Computed values

(100) HfZrNb₂Si₂ surface (I4mm, No. 107), 7.6 Å thick by LDA (remark: doubtful: it includes the strain energy of another functional's geometry) => surface energy per unit area 2.7 J m-2
(110) Pd₃NiCu₂ surface (P4/mmm, No. 123), 8.3 Å thick by PET-OMat-S (machine-learned potential) => surface energy per unit area 1.5 J m-2
L12 MnNi3 (Pm-3m), (311) surface, 4.2 Å film by PBEsol => surface energy per unit area 2.8 J m-2
(010) KTlO surface (C2/m, No. 12), 7.2 Å thick by MACE-MPA-0 (machine-learned potential) => surface energy per unit area 0.2 J m-2